First-principles data

S at the Σ11 (113)[1-10] symmetric tilt grain boundary in fcc Rh, interstitial, 1.19 solute atoms per nm² | r²SCAN | smallest distance between an sulfur atom and any rhodium atom: 2.18 Å | Bader-analysis charge state of the sulfur solute (negative = electrons gained): -0.32 e | dilation normal to the GB plane relative to the clean GB: 0.10 Å